DFT results

CuSc3O [Cmcm], neutral vacancy on the oxygen sublattice, 30-site supercell by DFT-PBEsol → average DOS within approximately ±0.4 eV of the Fermi level 0.887 states/eV per atom
InAg2Y5 [I4/mcm], magnesium incorporated on the indium sublattice, 1 out of 4 by DFT-r2SCAN → average DOS within approximately ±0.4 eV of the Fermi level 1.118 states/eV per atom
AlCo2Si2 [P-3m1], arsenic incorporated on the cobalt sublattice, dopant: As, 16.7% by r2SCAN+rVV10 → average DOS within approximately ±0.4 eV of the Fermi level 0.322 states/eV per atom
Pt3Rh2 [I4/mmm], neutral platinum-on-rhodium antisite, 45-site supercell by r2SCAN+SOC → average DOS within approximately ±0.4 eV of the Fermi level 1.462 states/eV per atom
Pt4S3Se3Te2 [P1], gallium incorporated on the platinum sublattice (next to 5 S and 1 Se), 1 out of 8 by DFT-PBEsol → average DOS within approximately ±0.4 eV of the Fermi level 0.270 states/eV per atom
Ti8C3N4 [C2/m], neutral N vacancy (site 2 of 3), 30-atom cell by r2SCAN+D3(BJ)-ATM → average DOS within approximately ±0.4 eV of the Fermi level 0.475 states/eV per atom
AgAu5 [P4/mmm], platinum incorporated on the silver sublattice, 1 out of 4 by DFT-HSE06 → average DOS within approximately ±0.4 eV of the Fermi level 0.235 states/eV per atom
AlGaPt2Zr2 [P-6m2], germanium incorporated on the gallium sublattice, 1 out of 6 by r2SCAN+rVV10+SOC → average DOS within approximately ±0.4 eV of the Fermi level 0.602 states/eV per atom
Sn3Rh5 [Cmmm], silver incorporated on the rhodium sublattice (next to 6 Rh and 6 Sn), 1 out of 20 by DFT-r2SCAN → average DOS within approximately ±0.4 eV of the Fermi level 0.466 states/eV per atom
In2Te [P-3m1], bismuth incorporated on the tellurium sublattice, 1 out of 9 by MS-PBEl (remark: doubtful) → average DOS within approximately ±0.4 eV of the Fermi level 0.287 states/eV per atom
Ti5MgN6 [C2/m], tungsten incorporated on the titanium sublattice (site 3 of 3), 1 out of 15 by vdW-DF3-opt2 → average DOS within approximately ±0.4 eV of the Fermi level 0.316 states/eV per atom
Sr3Pt7Zn2 [C2/m], Ni substituting for Zn, 1 in 6 by r2SCAN+rVV10 → average DOS within approximately ±0.4 eV of the Fermi level 0.491 states/eV per atom
MnSrP [P4/nmm], iron incorporated on the manganese sublattice, 1 out of 8 by DFT-HSE06 → average DOS within approximately ±0.4 eV of the Fermi level 0.275 states/eV per atom, spin polarization P close to the Fermi level -51.74 %, highest spin magnetic moment among all atomic sites 4.287 μB
ordered Hf0.2Zr0.8N [I4/mmm], niobium incorporated on the zirconium sublattice (site 2 of 2), dopant: Nb, 25% by DFT-PBEsol (remark: doubtful: the average over energy may be far from the value at the Fermi level itself, and can even change the other way) → average DOS within approximately ±0.4 eV of the Fermi level 0.328 states/eV per atom
Pt2AuTe3 [P-3m1] by DFT-r2SCAN → average DOS within approximately ±0.4 eV of the Fermi level 0.367 states/eV per atom
Ge6SiC [P1], neutral vacancy on the carbon sublattice, 32-site supercell by GFN1-xTB (tight binding) → average DOS within approximately ±0.4 eV of the Fermi level 0.227 states/eV per atom